Simulation summary

At the PET-OMat-S (machine-learned potential) level, K2BiSbTe4 (space group C2/m) (remark: without LO-TO splitting) shows an ω_max(Γ) of 139 1/cm.
According to PBE0+D3(BJ)-ATM, Na4TiP2O9 (space group Cmme) (applied [010]–[100] shear of +6.75%) (remark: doubtful: the step to a band edge, which was taken from another method's bands, may not hold here) has a computed energy band gap of 5.34 eV.